Computed values

## 15R-SiC (R3m), +1.5% shear strain between [0001] and [11-20]
PET-MAD-S 1.6 (machine-learned potential) results
E_strained − E_unstrained: 1.019 meV/atom
shear stress τ: 2.163 GPa

## ZnSe (R3m)
PBE+D4 results
theoretical VBM–CBM gap: 1.33 eV
observed: ZnSe (phase not stated): band gap 2.7 eV (300 K, direct; zincblende and wurtzite not distinguished)

## CaMn2V2O7 (Cmc2_1)
r2SCAN results
highest spin magnetic moment among all atomic sites: 4.440 μ_B

## PtAgCu4 (Pm)
EAM (force field) results
V/N: 13.1 Å^3/atom

## zincblende SnGe, external pressure of 2 GPa
GFN1-xTB (tight binding) results
V/N: 27.5 Å^3/atom

## Cd2ZnS2Se (P3m1)
PBEsol results
V/N: 24.0 Å^3/atom

## GeSc2Se2Te2 (I-4m2), external pressure of 2 GPa
PBEsol results
a-axis lattice constant: 5.532 Å
lattice parameter c: 11.28 Å
volumetric mass density: 5.538 g/cm³
average nearest-neighbor distance: 2.748 Å
distance from scandium to the closest atom in its first coordination shell: 2.722 Å
d_max from Sc to its first coordination shell: 2.792 Å

## ZrNbC2 (R-3m)
PET-OMAD-S (machine-learned potential) results
V/N: 11.8 Å^3/atom

## SnGeS2Se2, nanosheet, uniaxially strained by -1% along a shortest lattice vector
r2SCAN results
transverse in-plane strain ε_trans: 0.258 %

## rhombohedral GeTe
optB88-vdW results
lowest Γ-point phonon frequency excluding acoustic modes (imaginary reported as negative): 96.25 1/cm

## CuAu-ordered Ga2AsP
PW91 results
V/N: 22.2 Å^3/atom

## HgCd2Zn2S5 (R3m), (0001) in-plane biaxial strain of +2%
PBE results
m_h* (harmonic average over directions): 0.287 m₀
E_strained − E_unstrained: 5.230 meV/atom
⟨σ_∥⟩ (tension positive): 1.888 GPa